Computed values

At the r²SCAN+rVV10 level, the reaction B-O + H2 → B-H + H-O of one molecule with one B-O bond in borosilicate glass with four B to 15 Si (modelled as Si30B8O72) (at one 1.36 Å bond picked as typical, with the attacked B bonded to 3 O, and the leaving O to 1 B and 1 Si at an angle of 125° to the bond, with the molecule beside it, before it reacts) (remark: the glass is a bond-switching model) shows a Bader charge of the attacked B of 2.42 e, a Bader charge of the leaving O of -1.61 e, a Bader charge of the molecule's attacking H of 0.00 e and a Bader charge of the transferred H of 0.00 e.